DFT results

| compound | space group | case | theory | remark | result |
|---|---|---|---|---|---|
| free-standing (101) slab of tetragonal (P42/nmc) ZrO2 with 5 cation layers | - | HF adsorbed on both surfaces at 1 per 45 Å² each, indexed to lattice parameters 3.6, 3.6 and 5.2 Å | r²SCAN+rVV10 | not checked against measurements | average nearest-neighbour bond length in cation plane 1 counted inwards from the surface (mean of upper and lower faces) 2.127 Å; average nearest-neighbour bond length in cation plane 2 counted inwards from the surface (mean of upper and lower faces) 2.159 Å; average nearest-neighbour bond length in cation plane 3 counted inwards from the surface (mean of upper and lower faces) 2.159 Å |
| HF on partially silylated alpha-cristobalite SiO2(101) with 2.4 OSiMe3 and 2.4 OH per nm² | - | undissociated, 0.61 molecules/nm² | CCSD(T)-corrected RPA+rSE//r²SCAN+rVV10 | not checked against measurements; one of several forms of this termination | E_ads (negative for stable adsorption) -0.56 eV |
| the reaction RuOF* → RuF* + O* on Ru(0001) precovered with 3.9 O per nm² | - | 1.02 nm² cell | r²SCAN+rVV10//rev-vdW-DF2 | the same calculation in rev-vdW-DF2 missed its lab check on clean surfaces' barriers | ETS − EIS, with the adsorbed reactant as initial state 0.36 eV; transition-state energy relative to the separately adsorbed products 0.62 eV; ETS(covered) − ETS(clean), both relative to the gas phase 0.86 eV |
| single Ru adatom on Cu(111) with 0.25 ML Co substituted into the top layer | - | - | RPBE | not checked against measurements; the added element's arrangement is assumed | hopping barrier along the easiest diffusion direction 0.838 eV; Ea (exchange mechanism, adatom with surface atom) 1.007 eV |
| (0001) face of 4H-SiC with each surface silicon capped by a single hydrogen atom | - | band of the antisymmetric C-H stretch of CH3 bonded to Si (6 modes per cell) at the reacting site after the step Si-H* + SiMe3(NMe2) → Si-SiMe3* + HNMe2, cell covering 1.0 square nanometres | rev-vdW-DF2 | the product may have lower forms | average bond length for the stretching mode 1.101 Å |
| nickel monosilicide | Pnma, orthorhombic | MnP-type phase, cell edges b < a < c, stretched along [010] with zero transverse and shear stresses | r2SCAN | - | transverse strain perpendicular to the loading direction and to [100] at 12.5% tensile strain -7.6 %; transverse strain perpendicular to the loading direction and to [100] at 15% tensile strain -10.3 %; transverse strain perpendicular to the loading direction and to [100] at 15.8% tensile strain -10.9 %; transverse strain perpendicular to the loading direction and to [100] at 16.6% tensile strain -11.7 %; transverse strain perpendicular to the loading direction and to [100] at 17.5% tensile strain -12.8 %; transverse strain perpendicular to the loading direction and to [100] at 18.1% tensile strain -13.5 % |
| Si-doped t-Hf0.5Zr0.5O2 (P42/nmc) with 6.25% cation substitution and 3.12% of O sites vacant, the vacancies left uncompensated | - | no applied stress, one SQS realization with cell contents Hf15Zr15Si2O62 | LDA | not checked against measurements; the tetragonal cell is distorted, and is tetragonal only on average | shortest lattice parameter of the pseudocubic cell 4.999 Å; intermediate edge length of the pseudocubic cell 5.014 Å; long-axis lattice parameter of the pseudocubic cell 5.110 Å |
| As dangling bond (backed by one As, one Ga and one In) with added H near the interface of Al2O3 on As-terminated In0.5Ga0.5As(001) | - | top interface Al2O3/In0.5Ga0.5As(001) with As termination, no. 1, 0.9 Å on the In0.5Ga0.5As side | HSE06 | one site in one model; a lower structure may be missing; the defect moves or rebonds away from this site; not checked against measurements | hydrogen binding energy (positive when bound, relative to the free atom) for a charge-conserving reaction at q = -1 1.80 eV |
| H-terminated InP(001)-(2×2) | - | reaction AsH3(g) + H* → AsH2* + H2(g) (exchange with a surface group; the molecule's H atom bonds to the surface group's H atom, and the rest of the molecule stays on the surface) at a surface P atom, 1 H/dimer, cell area 1.39 nm² | r²SCAN+rVV10 | - | transition-state interatomic distance of the H–H bond made in the reaction 0.87 Å; TS bond length of the As–H bond that is cleaved 1.99 Å; TS bond length of the P–H bond that is cleaved 1.94 Å; lower bound on the imaginary frequency of the transition state 212 1/cm |
| CH3CN* + O* → CH2CN* + OH* step on the (0001) surface of Co | - | - | harmonic transition-state theory on r²SCAN+rVV10//rev-vdW-DF2 | the same calculation in rev-vdW-DF2 missed its lab check on barriers | log10(kf/s⁻¹) at 200 °C, per site at unit coverages 0.2; log10(kf/s⁻¹) at 300 °C, per site at unit coverages 2.4; log10(kf/s⁻¹) at 400 °C, per site at unit coverages 4.0; log₁₀(k_−1/s⁻¹), reverse step, per site with θ = 1 for each reacting adsorbate, T = 300 °C 6.5 |
| bulk crystalline MgCl2 | R-3m | etch reaction MgCl2(s) + CO(g) → MgCl2(CO)(g) | HSE06-D3(BJ)//r²SCAN+rVV10 | only r2SCAN+rVV10 has a lab check's verdict | total reaction energy per atom removed 2.33 eV |
| Cu2O(100) with 5.6 bridging OH per nm² (a model of copper's native oxide) | - | reaction O-H* + RuO4 → O-RuO3(OH)*, 1.43 nm² cell | HSE06-D3(BJ)//r²SCAN+rVV10 | not checked against measurements | ΔE_rxn (separated reactants → adsorbed products) -1.70 eV |
| gas-phase dissociative ionization e⁻ + Ga(EtCp)Me → Ga(EtCp)⁺ + CH3 + 2 e⁻ | - | - | PBE0-D3(BJ)//ωB97X-D3(BJ) | not checked against measurements | thermochemical threshold Eth(0 K) 8.08 eV |
| bare silicon (001) surface with a 2×1 reconstruction | - | band of the Si-B stretch of BH2 bonded to Si (mixed with the motion of the slab's own bonds; one mode per cell) at the reacting site after the step BH3(g) → BH2* + H* (at the two atoms of one dimer (bare Si and bare Si)), cell covering 2.4 square nanometres | r²SCAN+rVV10 | the product may have lower forms | average bond length for the stretching mode 1.945 Å; Cartesian IFC between the bonded atoms in the bond direction 13.2 eV/Å²; weight of the assigned motion in the band 75 % |
| gas-phase reaction In(acnac) → In + acnac | - | acnac: 4-methylamino-3-penten-2-onato | a collision-limit estimate on PBE0-D3(BJ) | not checked against measurements; spin-orbit coupling is treated only roughly | log₁₀ of the upper-bound high-pressure-limit rate coefficient in s⁻¹ at 200 °C -20.0; log₁₀ of the upper-bound high-pressure-limit rate coefficient in s⁻¹ at 300 °C -13.6; log₁₀ of the upper-bound high-pressure-limit rate coefficient in s⁻¹ at 400 °C -9.1 |
| a-HfO2 slab with 6.7 surface OH per nm² | - | reaction O-H* + Ru(EtCp)(NC4H4) → O-Ru(EtCp)* + pyrrole (Ru(EtCp)(NC4H4) = (ethylcyclopentadienyl)(pyrrolyl)ruthenium), 1.19 nm² supercell, gas pressure 10 Pa | transition-state theory on optB88-vdW//r²SCAN+rVV10 | r2SCAN+rVV10 missed its lab check on sticking probabilities; one patch of a glass that a learned potential made | lg(r_net / s⁻¹) per site, competing pathways excluded, T = 150 °C -8.3; lg(r_net / s⁻¹) per site, competing pathways excluded, T = 250 °C -3.5; lg(r_net / s⁻¹) per site, competing pathways excluded, T = 350 °C -0.5; lg(r_net / s⁻¹) per site, competing pathways excluded, T = 450 °C -0.1 |
| Sc–Lu pair (neutral atoms, isolated) | - | lowest state found, a positive value means Lu is the positive end of the dipole | scalar-relativistic r²SCAN | - | electric dipole moment μ(r = 2.2 Å) 0.14 D; electric dipole moment μ(r = 2.4 Å) -0.22 D |
| otherwise hydrogen-covered InN(0001) surface | - | reaction CH3* → CH3(g) (desorption of a radical) at a surface In atom, 0.75 ML H coverage, H on an adjacent In, 1.30 nm² surface cell | r²SCAN+rVV10 | - | length of the In-C bond before it breaks 2.17 Å |
| amorphous In-Ga-Zn-O (In:Ga:Zn = 5:1:3) | - | In atom (with a share of the trapped electrons; neighbours O at 2.22, 2.22, 2.24 and 2.24 Å; nearest metal In at 2.75 Å; 3.97 Å from the defect) at interstitial H (charge -1; as a hydroxyl; nearest metals Zn at 2.6 Å, In at 2.6 Å, Zn at 3.0 Å, In at 3.0 Å and In at 3.2 Å) | HSE06 on r²SCAN geometries | such values missed their lab check, which had only other elements; a learned potential made the glass; it may ionize in a larger cell; metals trap two of the electrons, and in HSE06 such forms are almost never as stable as charge +1; includes a lasting rearrangement of the glass | ¹¹⁵In NMR quadrupolar coupling parameter C_Q -164 MHz; electric field gradient asymmetry parameter 0.78 |
| a-InGaZnO4 model prepared by cooling at 3 K/ps | - | Zn atom (bonded to 4 O and 1 H; to 4 O without the defect; 1.87 Å from the defect) at interstitial H (charge -1; as H on metal; nearest metals Ga at 1.7 Å, Zn at 1.9 Å, Ga at 2.4 Å, Ga at 2.6 Å and Ga at 3.2 Å) | r2SCAN | not checked against measurements; a learned potential made the glass; usually not the lowest form at this charge; without the cell's charged background, about 0.2 eV higher per unit of positive charge; with the core hole its sign may differ | initial-state chemical shift of the Zn 1s binding energy from its mean in the defect-free film 0.36 eV; change in the atom's initial-state Zn 1s binding energy on introducing the defect -0.10 eV |
| wolfram | Im-3m, cubic | As substituting for W at the unstable stacking fault for 1/2[1-11] slip on (110) | r2SCAN | - | net atomic charge of As from Bader analysis, site nearest the fault plane -0.76 e; distance between arsenic and its closest atom, for As on the site nearest the fault plane 2.699 Å; QTAIM charge of As at a site remote from the fault -0.72 e; shortest interatomic distance to As at a site far from the fault 2.756 Å; relaxation volume far from the fault -1.4 Å3 |
| gas-phase reaction SiCl(OMe)3 → Si(OMe)3 + Cl | - | - | r²SCAN-D4//PBE0-D3(BJ) | - | BDE_298 490.8 kJ/mol |
| C | Fd-3m | Al on C's site next to N on C's site, charge 0, atom: C with 3 C at 1.50 to 1.51 Å and 1 Al at 1.76 Å, 1.8 Å from the defect | PBEsol ΔSCF on r²SCAN geometries | such values missed their lab check | C 1s BE shift vs. pristine crystal -2.13 eV |
| [Ge(H3SiO4)(OH)3](aq) + H2O ⇌ [Ge(H3SiO4)(OH)4]⁻(aq) + H⁺(aq) | - | ligand, in any protonation state: silicate | ωB97M-V/SMD//B3LYP-D4 with no outer waters and a literature proton hydration energy | this method missed its lab check; the method's mean absolute error on like measurements is 4.1 log units | dissociation constant (pKa, 25 °C) 6.5; standard free energy of reaction (ΔG°_r, 25 °C) 37.4 kJ/mol |